Computed values

Crystal, System, Method, Remark, Result
Pd in place of one Ti atom 0.6 Å below the Si/Ti-terminated C54-TiSi2(131) surface, axes a < b < c, r2SCAN+rVV10 on rescaled rev-vdW-DF2 geometries, the same calculation in rev-vdW-DF2 missed its lab check on pure metals, "ΔE_sub (Pd from Pd(s), Ti to Ti(s)) 0.60 eV; E_seg (vs. equivalent site 4.6 Å deep, negative when this site is preferred) -0.74 eV"
Pd substituting for one Si atom at a depth of 2.1 Å in Sc-terminated ScSi(010), axes labelled so that c < a < b, RPBE on rescaled rev-vdW-DF2 geometries, the same calculation in rev-vdW-DF2 missed its lab check on pure metals, "ΔE_sub (Pd from Pd(s), Si to Si(s)) 0.23 eV"
Ir in place of one Ru atom 2.3 Å below the Ru(10-11) surface, -, rev-vdW-DF2, this method missed its lab check on pure metals, "ΔE_sub (Ir from Ir(s), Ru to Ru(s)) -0.09 eV; E_seg (vs. equivalent site 4.4 Å deep, negative when this site is preferred) 0.13 eV"
Pt atom occupying an W site in amorphous W4N, mean value over the sites sampled, PBEsol on r2SCAN geometries, not checked against measurements; a learned potential made the glass, "ΔE_sub, reference: bulk Pt, bulk W -0.34 eV"
Be atom occupying an Mo site in amorphous MoN, mean value over the sites sampled, RPBE on r2SCAN geometries, not checked against measurements; a learned potential made the glass, "ΔE_sub, reference: bulk Be, bulk Mo 0.03 eV"
Sn on Ru's site in amorphous Ru70Ta30, mean over sites, r²SCAN, not checked against measurements; a learned potential made the glass, "ΔE_sub, reference: bulk Sn, bulk Ru 0.48 eV"
As in place of one Ti atom 5.1 Å below the Si/Ti-terminated TiSi(210) surface, axes b < c < a, rev-vdW-DF2, this method missed its lab check on pure metals, "substitution energy of As for Ti (As referenced to gas-phase AsH3 minus 3/2 H2, Ti to solid Ti) 3.04 eV"
Zn_Al defect in the topmost plane of the Al-terminated (100) surface of NiAl, -, BEEF-vdW on rescaled rev-vdW-DF2 geometries, the same calculation in rev-vdW-DF2 missed its lab check on pure metals; the clean slab may be magnetic, "ΔE_sub (Zn from Zn(s), Al to Al(s)) 0.01 eV"
H_Co in the outermost plane of the ferromagnetic Co(0001) surface, "H at the side of the vacancy, vacancy formation included", BEEF-vdW on rescaled rev-vdW-DF2 geometries, "the same calculation in rev-vdW-DF2 missed its lab check on pure metals; metastable, as the impurity lies lower away from the site", "substitution energy E_sub, H on Co site, μ_H = ½ μ(H2, gas), μ_Co = μ(ferromagnetic bulk Co) 1.02 eV; E_seg (vs. equivalent site 4.0 Å deep, negative when this site is preferred) -0.99 eV"
Zr atom occupying an Ta site in amorphous TaB2, mean value over the sites sampled, r²SCAN, not checked against measurements; a learned potential made the glass, "ΔE_sub, reference: bulk Zr, bulk Ta -0.52 eV"
Ta at one Ti site 4.2 Å deep in the TiN(100) slab, -, BEEF-vdW on rescaled rev-vdW-DF2 geometries, "the same calculation in rev-vdW-DF2 missed its lab check on pure metals; run without spin, though it may be magnetic", "ΔE_sub (Ta from Ta(s), Ti to Ti(s)) 1.55 eV"
Rh in place of one Si atom in the top plane of the Ru/Si-terminated CsCl-type RuSi(110) surface, -, BEEF-vdW on rescaled rev-vdW-DF2 geometries, the same calculation in rev-vdW-DF2 missed its lab check on pure metals, "ΔE_sub (Rh from Rh(s), Si to Si(s)) 1.65 eV; E_seg (vs. equivalent site 4.2 Å deep, negative when this site is preferred) -0.50 eV"